Simulation summary

crystal	case	method	result
O adatom on the Mo(110) surface with an initial N(CH$_3$)$_2$ areal density of 4.5 nm⁻²	in-plane cell area 1.12 nm²	rev-vdW-DF2	net Bader charge of the adsorbate -1.09 e; adsorption-induced work function change 0.03 eV; maximum harmonic vibrational wavenumber of the adsorbate 512 1/cm
CFC(O)O/Ru(0001)	-	rev-vdW-DF2	net Bader charge of the adsorbate -0.99 e; work function change upon adsorption at one adsorbate per 1.02 nm² 1.03 eV; maximum harmonic vibrational wavenumber of the adsorbate 1678 1/cm
NBN/Rh(211)	-	rev-vdW-DF2	net Bader charge of the adsorbate -0.95 e; work function change upon adsorption at one adsorbate per 1.07 nm² 0.17 eV; maximum harmonic vibrational wavenumber of the adsorbate 1227 1/cm
CC(CF3)O adsorbed on Ir(211)	-	rev-vdW-DF2	net Bader charge of the adsorbate -0.86 e; work function change upon adsorption at one adsorbate per 1.09 nm² 0.38 eV; maximum harmonic vibrational wavenumber of the adsorbate 1211 1/cm